mBEEF gives a potassium atom occupying a rubidium lattice site in CrMgRbF6 in P312, No. 149 (25% K) a calculated widest gap near the Fermi level of 3.580 eV and a calculated gap between filled and empty levels of 3.580 eV.